{"formula": "Al6TeO12", "sg": "R-3", "xc": "DFT-r2SCAN", "bulk modulus [GPa]": 235}
{"formula": "Ga4PBiSb2", "sg": "Pmm2", "xc": "DFT-PBEsol", "bulk modulus [GPa]": 54}
{"formula": "magnesium lanthanum rhodium germanide MgLaRhGe2", "sg": "I-4m2", "xc": "DFT-PBEsol", "bulk modulus [GPa]": 102}
{"formula": "intermetallic RuCoNiAl3", "sg": "P4mm", "xc": "DFT-PBEsol", "bulk modulus [GPa]": 192}
{"formula": "Cd5ZnSSe5", "sg": "R3", "xc": "Stillinger-Weber (force field)", "bulk modulus [GPa]": 57}
{"formula": "CsRbNa2BrCl3", "sg": "Cm", "xc": "PET-MAD-S 1.6 (machine-learned potential)", "bulk modulus [GPa]": 18}
{"formula": "YTi2Al9", "sg": "P-3m1", "xc": "DFT-r2SCAN", "bulk modulus [GPa]": 102}
{"formula": "tungsten silicide W3Si4", "sg": "I4/mmm", "xc": "PET-OMat-S (machine-learned potential)", "bulk modulus [GPa]": 222}
{"formula": "cesium potassium zinc antimonide Cs2K2ZnSb2", "sg": "R-3m", "xc": "SOGGA", "bulk modulus [GPa]": 12}
{"formula": "ordered Zr0.5Ti0.5Zn2", "sg": "F-43m", "xc": "DFT-PBEsol", "bulk modulus [GPa]": 119}
{"formula": "AlB2N2P", "sg": "I-4m2", "xc": "DFT-PBEsol", "bulk modulus [GPa]": 217}
{"formula": "ordered ZnS0.6Te0.2Se0.2", "sg": "P1", "xc": "MACE-MPA-0 (machine-learned potential)", "bulk modulus [GPa]": 59}
{"formula": "copper gold aluminum oxide CuAuAl2O4", "sg": "P-6m2", "case": "1 + 1 superlattice", "xc": "DFT-PBEsol", "bulk modulus [GPa]": 188}
{"formula": "intermetallic Ti2CrMo3", "sg": "R-3m", "xc": "DFT-HSE06", "bulk modulus [GPa]": 218}
{"formula": "calcium gold phosphide Ca2AuP", "sg": "Fm-3m", "xc": "DFT-PBEsol", "bulk modulus [GPa]": 61}
{"formula": "YHfGe", "sg": "P4/nmm", "xc": "DFT-HSE06", "bulk modulus [GPa]": 92}
{"formula": "magnesium platinum palladium germanide Mg4PtPdGe2", "sg": "P-6m2", "xc": "PET-OMat-S (machine-learned potential)", "bulk modulus [GPa]": 82}
{"formula": "NaAgAlF6", "sg": "C2", "xc": "DFT-PBEsol", "bulk modulus [GPa]": 33}
{"formula": "mercury hafnium chloride HgHfCl6", "sg": "R-3", "xc": "DFT-PBEsol", "bulk modulus [GPa]": 22}
{"formula": "ordered Sc0.25Ga0.25Al0.5N", "sg": "P3m1", "xc": "PET-OMat-S (machine-learned potential)", "bulk modulus [GPa]": 165}
{"formula": "palladium silicide PdSi", "sg": "P213", "xc": "DFT-PBEsol", "bulk modulus [GPa]": 174}
{"formula": "B4PAsSb2", "sg": "Amm2", "xc": "DFT-PBEsol", "bulk modulus [GPa]": 126}
{"formula": "barium calcium sulfide BaCa2S3", "sg": "Immm", "xc": "HSEsol", "bulk modulus [GPa]": 56}
{"formula": "SnSi3CGe3", "sg": "P3m1", "xc": "SevenNet-0 (machine-learned potential)", "bulk modulus [GPa]": 78}
{"formula": "ordered Cd0.25Zn0.75Se0.75Te0.25", "sg": "Pmm2", "xc": "DFT (LDA)", "bulk modulus [GPa]": 63}
{"formula": "antiperovskite Co3CuN", "xc": "DFT-PBEsol", "bulk modulus [GPa]": 233}
{"formula": "CdSiF6", "sg": "R-3", "xc": "HSE03", "bulk modulus [GPa]": 19}
{"formula": "ordered Hf0.5Ti2.5Fe2Ni", "sg": "I4/mmm", "xc": "DFT-PBEsol", "bulk modulus [GPa]": 192}
{"formula": "intermetallic Sr2RhZn", "sg": "R3m", "xc": "MACE-MPA-0 (machine-learned potential)", "bulk modulus [GPa]": 23}
{"formula": "YPdAl5", "sg": "P4/mmm", "xc": "DFT-PBEsol", "bulk modulus [GPa]": 96}
{"formula": "intermetallic TaIrGa5", "sg": "P4/mmm", "xc": "DFT-HSE06", "bulk modulus [GPa]": 142}
{"formula": "FrRb2I2Br", "sg": "Cm", "xc": "DFT-PBEsol", "bulk modulus [GPa]": 11}